Simulation summary

formula & theory & remark & result \\
\hline
pair of substitutional O atoms on adjacent top and bottom S sites in freestanding monolayer 2H-MoS$_{2}$ & rev-vdW-DF2 & a lower bound, as the guest's own compounds aren't counted; not checked against measurements & E^f(q = 0) at the Mo-rich limit, O chemical potential set by gaseous O$_{2}$ -5.53 eV; E^f(q = 0) at the S-rich limit, O chemical potential set by gaseous O$_{2}$ -2.85 eV \\
W_Mo + H adatom pair in a suspended 2H-MoSe$_{2}$ monolayer & rev-vdW-DF2 & the same atoms are lower as another defect; a lower bound, as the guest's own compounds aren't counted; not checked against measurements & formation energy E$_{f}$ (q = 0, Mo-rich, μ_W from bcc W, μ_H from H$_{2}$ gas) 2.12 eV; formation energy E$_{f}$ (q = 0, Se-rich, μ_W from bcc W, μ_H from H$_{2}$ gas) 0.27 eV \\